DFT results

MnTe2O6 [P21/c] | DFT (r2SCAN) | highest spin magnetic moment among all atomic sites 2.880 Bohr magnetons
LaO6SbSrZn [F-43m, no. 216] | DFT (PBE) (remark: doubtful) | hole effective mass mh* harmonically averaged over directions 0.668 m_0